1. Na2Zn(CO3)2 (space group R-3): r2SCAN E(VB) − E(VB−1) 0.09 eV
2. Na2LiBiBr6 (space group R3): r2SCAN+rVV10 E(VB) − E(VB−1) 0.37 eV
3. C18H18ClNOS (space group P-1): r2SCAN+rVV10 E(VB) − E(VB−1) 0.09 eV
4. Br (space group Cmce): r2SCAN+rVV10 E(VB) − E(VB−1) 0.00 eV
5. Cs4CuAuP2 (space group C2/m): r2SCAN+rVV10 E(VB) − E(VB−1) 0.78 eV
6. In4SiS4 (space group Cc): r2SCAN+rVV10 E(VB) − E(VB−1) 0.49 eV
7. La2MgTe4 (space group I-42d): r2SCAN+rVV10 E(VB) − E(VB−1) 0.00 eV
8. Cs2NbSeBr5 (space group I4mm): r2SCAN+rVV10 E(VB) − E(VB−1) 0.00 eV
9. PrV2O6(IO3) (space group Pbcm): r2SCAN E(VB) − E(VB−1) 0.00 eV
10. CsRbSe2 (space group P-62m): r2SCAN+rVV10 E(VB) − E(VB−1) 0.00 eV
11. KBaHgAs (space group F-43m): r2SCAN+rVV10 E(VB) − E(VB−1) 0.56 eV
12. C14H10BrN3O3S (space group P-1): r2SCAN+rVV10 E(VB) − E(VB−1) 0.02 eV
13. NaPaOSe2 (space group Cmcm): r2SCAN E(VB) − E(VB−1) 0.18 eV
14. CaCu2SnS4 (space group I-42m): r2SCAN E(VB) − E(VB−1) 0.08 eV
15. NaSrAs (space group P-62m): r2SCAN+rVV10 E(VB) − E(VB−1) 0.12 eV
16. CaCdSnF6 (space group P312): r2SCAN E(VB) − E(VB−1) 2.59 eV
17. C15H12N2O3 (space group P21): r2SCAN+rVV10 E(VB) − E(VB−1) 0.00 eV
18. Fr2USe4 (space group I4/mmm): r2SCAN+rVV10 E(VB) − E(VB−1) 0.00 eV
19. K2TlYF6 (space group R3): r2SCAN E(VB) − E(VB−1) 1.56 eV
20. ordered K2ZnSn0.5Si0.5 (space group Amm2): r2SCAN E(VB) − E(VB−1) 0.69 eV
21. NASICON-type RbTi2(PO4)3: r2SCAN E(VB) − E(VB−1) 0.02 eV
22. RbC10 (space group Im-3): r2SCAN E(VB) − E(VB−1) 0.00 eV
23. TlLaW2O8 (space group C2/m): r2SCAN E(VB) − E(VB−1) 0.68 eV
24. SrCuGaF6 (space group C2): r2SCAN E(VB) − E(VB−1) 0.33 eV
25. Ba3P3O10Cl (space group Pca2_1): r2SCAN E(VB) − E(VB−1) 0.00 eV
26. C20H15Br2NO (space group P-1): r2SCAN+rVV10 E(VB) − E(VB−1) 0.02 eV
27. Ca3In2O6 (space group Pmc2_1): r2SCAN E(VB) − E(VB−1) 0.00 eV
28. ordered Rb0.5K0.25Na0.25Br (space group P2/m): r2SCAN+rVV10 E(VB) − E(VB−1) 0.00 eV
29. chalcopyrite MgSnAs2: r2SCAN+rVV10 E(VB) − E(VB−1) 0.03 eV
30. high-temperature Ru2Ge3: r2SCAN E(VB) − E(VB−1) 0.77 eV
31. BaCu2Te2 (space group I4/mmm): r2SCAN+rVV10 E(VB) − E(VB−1) 0.04 eV
32. CsIF4 (space group I4/mcm): r2SCAN E(VB) − E(VB−1) 0.00 eV